crystal; case; functional; remark; result
atomic F adsorbed on GaN(0001), with three F for every four top Ga atoms; coverage 0.95 per nm²; r2SCAN+rVV10; "a self-trapped state could be lower; the gap nearly closes, so it's sensitive to the cell and method; the slab has an unscreened polarization field; a bond of the surface opens"; shortest bond from adsorbate F to surface Ga 2.01 angstrom
WF6 adsorbed on hydroxylated β-Ga2O3(010), with 5.8 terminal OH and 5.8 bridging OH per nm²; coverage 0.73 per nm², intact; r2SCAN+rVV10; "at best metastable, as a reacted form is lower in r2SCAN+rVV10; a bond of the surface opens"; "shortest bond from adsorbate F to surface Ga 2.02 angstrom; shortest bond from adsorbate W to surface O 1.83 angstrom; shortest O-H···F hydrogen bond length, from surface H to acceptor F 1.81 angstrom; largest change in W–F bond distance upon adsorption 0.245 angstrom"